Computed values

With MACE-MPA-0 (machine-learned potential), we obtain for Zn₂InNO₂ (No. 36) (remark: without LO-TO splitting) a highest-frequency Γ mode without LO–TO splitting of 538 cm⁻¹. Calculations on WCo₂Ni (No. 123) with PET-OMat-S (machine-learned potential) (remark: without LO-TO splitting) yield a highest-frequency Γ mode without LO–TO splitting of 246 cm⁻¹.